[r²SCAN, for the best-conducting or the mean polarisation] lithium magnesium palladium antimonide (LiMg3Pd4Sb4) (space group P-43m, No. 215): lowest plasmon excitation energy (polarization-averaged or polarized along the best-conducting direction) = 2.38 eV
[r²SCAN, for the best-conducting or the mean polarisation] yttrium nickel silicide (YNiSi) (space group P-6m2, No. 187) (remark: above a zero of ε1 at 2.93 eV that is too damped to count): lowest plasmon excitation energy (polarization-averaged or polarized along the best-conducting direction) = 15.81 eV
[r²SCAN, for the best-conducting or the mean polarisation] LiSnSb2 (space group R-3m): lowest plasmon excitation energy (polarization-averaged or polarized along the best-conducting direction) = 14.69 eV
[PBEsol, for the best-conducting or the mean polarisation] Zr3CN2 (space group P-3m1, No. 164), wavelength: 800, thickness: 10 (remark: above a zero of ε1 at 2.28 eV that is too damped to count): lowest plasmon excitation energy (polarization-averaged or polarized along the best-conducting direction) = 15.48 eV
[r²SCAN, for the best-conducting or the mean polarisation] CaAuGa (space group Pnma) (remark: above a zero of ε1 at 1.95 eV that is too damped to count): lowest plasmon excitation energy (polarization-averaged or polarized along the best-conducting direction) = 12.42 eV
[r²SCAN, for the best-conducting or the mean polarisation] Zr-Co-Cu compound Zr2CoCu (space group Fm-3m, No. 225): lowest plasmon excitation energy (polarization-averaged or polarized along the best-conducting direction) = 14.54 eV
[PBEsol, for the best-conducting or the mean polarisation] ordered CaMg0.5Hg0.5 (space group Fm-3m, No. 225), wavelength: 555, thickness: 10: lowest plasmon excitation energy (polarization-averaged or polarized along the best-conducting direction) = 8.87 eV
[r²SCAN, for the best-conducting or the mean polarisation] thorium nickel silicide (ThNiSi) (space group I41md, No. 109) (remark: above a zero of ε1 at 0.68 eV that is too damped to count): lowest plasmon excitation energy (polarization-averaged or polarized along the best-conducting direction) = 15.11 eV
[r²SCAN, for the best-conducting or the mean polarisation] Ca2MgAl2 (space group Immm): lowest plasmon excitation energy (polarization-averaged or polarized along the best-conducting direction) = 11.13 eV
[r²SCAN, for the best-conducting or the mean polarisation] Mg-Zn-Ga compound MgZnGa (space group Pnma, No. 62) (remark: above a zero of ε1 at 1.75 eV that is too damped to count): lowest plasmon excitation energy (polarization-averaged or polarized along the best-conducting direction) = 13.09 eV
[r²SCAN, for the best-conducting or the mean polarisation] Li-Hg-In compound Li2Hg2In (space group P4/mbm, No. 127): lowest plasmon excitation energy (polarization-averaged or polarized along the best-conducting direction) = 10.01 eV
[r²SCAN, for the best-conducting or the mean polarisation] SrMgPd (space group Pnma): lowest plasmon excitation energy (polarization-averaged or polarized along the best-conducting direction) = 6.97 eV